Calculated properties

bare monoclinic HfO2(-111), Cl atom (bonded to Mo, and to Hf of the surface; Cl-Mo 2.60 Å, Cl-surface Hf 2.65 Å) of intact adsorbed MoOCl4, coverage 0.76 per nm² / r²SCAN ΔSCF on r²SCAN+rVV10 geometries (remark: its lab check passed, but had no case like this) / Cl 2p3/2 core-level binding energy (CLBE, from the surface's pre-adsorption vacuum level, aligned to one measured peak): 203.76 eV
MgZn7Se8 (F-43m), Ta on Zn's site, an ordered alloy, on the 4b site with 4 Se neighbours at a mean 2.47 Å / HSE06 / ZPL position for electron capture by a center of charge +2: 1.59 eV / lattice reorganization energy λ (e⁻ capture, initial q = +2): 0.29 eV / average vibrational quantum for electron capture by a centre of charge +2: 24 meV / lower bound on the HR factor for electron capture at charge +2: 12.0 / classical electron capture barrier for charge state +2: 1.44 eV / peak photon energy emitted if electron capture by the +2 charge state is radiative: 1.30 eV
amorphous In-Ga-Zn-O (In:Ga:Zn = 4:2:3), O atom (neighbours In at 2.10 Å (which has 5 O), In at 2.15 Å (5 O), In at 2.21 Å (5 O), In at 2.52 Å (6 O); 2.56 Å from the defect) at an O vacancy (charge 0; the missing O was bonded to 3 In; nearest metals In at 1.5 Å, In at 2.1 Å, In at 2.5 Å, Zn at 2.8 Å and Zn at 3.3 Å) / r²SCAN with half a core hole (remark: such values missed their lab check; a learned potential made the glass) / O K-edge onset energy relative to that of the same atom in the defect-free cell: -0.56 eV / shift in the center of gravity of the O K-edge absorption relative to the same atom without the defect: -0.15 eV
reaction Si(CH3)(N(CH3)2)* → SiN(CH3)2* + CH3* on W(110) / optB88-vdW//rev-vdW-DF2 (remark: not checked against measurements) / reaction energy with each species adsorbed separately: -0.08 eV
pristine β-Ga2O3(010), C atom (bonded to 3 H and C; C-C 1.52 Å) of intact adsorbed acetylacetone (enol), coverage 0.73 × 10¹⁴ cm⁻² / PBEsol ΔSCF on r²SCAN+rVV10 geometries (remark: not checked against measurements; the surface is metastable, as it has a lower form; at best metastable, as a reacted form is lower; a bond of the surface opens) / ΔBE(C 1s) vs. C bonded to 3 H and C in Hacac(g) (heavy neighbor at 1.49 Å): -1.24 eV
CH3O adsorbed on Ru(0001) precovered with 11.8 F per nm², 1.02 nm² cell / rev-vdW-DF2 / sum of net atomic Bader charges over the adsorbate: -0.28 e / ΔWF on adsorption: -0.60 eV / harmonic ν_max of the adsorbate: 3078 cm-1
hexagonal La2O3, substitutional silicon impurity at the lanthanum site complexed with interstitial oxygen, charge +2, spin 1/2, about Cs symmetry, nucleus: La with 7 O at 2.33 to 2.69 Å, 3.55 Å from the atom with the most spin / DD-PBE0 on HSE06 geometries / spin density integrated over the atom's Voronoi cell: 0.007 electrons
bare rutile TiO2(110), ordered monolayer of the thiol C6H5F9S (R-SH → RS* + H*, R = 1H,1H,2H,2H-perfluorohexyl, H* on a surface anion) / rev-vdW-DF2 (remark: not checked against measurements; sensitive to the slab's thickness; a small difference, which magnifies errors) / differential reaction energy per molecule from 2.09 to 2.61 molecules/nm² (negative = favorable): -0.9 eV
SiH3CH3* → SiH2CH3* + H* on Si-terminated C54-TiSi2(111) with preadsorbed C6H6 at 1.7 nm⁻², slab area 1.82 × 10⁻¹⁴ cm² per cell / harmonic transition-state theory on r²SCAN+rVV10//rev-vdW-DF2 (remark: the same calculation in rev-vdW-DF2 missed its lab check on clean surfaces' barriers; an adsorbed state may be short-lived) / decadic logarithm of the forward rate coefficient in s⁻¹ at 200 °C: 11.5 / decadic logarithm of the forward rate coefficient in s⁻¹ at 300 °C: 11.6 / decadic logarithm of the forward rate coefficient in s⁻¹ at 400 °C: 11.7
gaseous HfCl3Br, name: bromotrichlorohafnium / G0W0@ωB97X-D3(BJ)//ωB97X-D3(BJ) (remark: not checked against measurements) / vertical ionization energy from occupied level 7 (counted from the HOMO, degenerate levels as one): 14.2 eV / vertical ionization energy from occupied level 8 (counted from the HOMO, degenerate levels as one): 24.0 eV / vertical ionization energy from occupied level 9 (counted from the HOMO, degenerate levels as one): 25.0 eV
wurtzite AlN (P63mc, No. 186), substitutional germanium impurity at the aluminum site complexed with a substitutional silicon impurity at the aluminum site, charge -1, spin 1/2, about Cs symmetry, nucleus: N with 3 Al at 1.83 to 1.87 Å and 1 Ge at 2.03 Å, 2.03 Å from the atom with the most spin, mean of 2 alike / HSE06 (remark: this charge is never the stable one) / isotropic ¹⁴N hfcc: 5.63 MHz / nitrogen-14 anisotropic hyperfine parameter (A∥ − a)/2: 2.07 MHz / C_Q(¹⁴N): 0.96 MHz / η: 0.23 / spin density integrated over the atom's Voronoi cell: 0.043 electrons / atomic s spin population ρ_s (PAW sphere): 0.002 electrons
a-InGaO (In:Ga = 1:2), Ga atom (bonded to 4 O; 3.63 Å from the defect) at an O vacancy holding one H (charge -1; as H on metal; the missing O was bonded to 2 In and 1 Ga; nearest metals In at 1.9 Å, In at 1.9 Å, Ga at 1.9 Å, In at 3.3 Å and Ga at 3.5 Å) / HSE06 on r²SCAN geometries (remark: such values missed their lab check; a learned potential made the glass; metals trap two of the electrons, and in HSE06 such forms are almost never as stable as charge +1; the sign means little, as η is near 1) / C_Q(⁷¹Ga): -8.4 MHz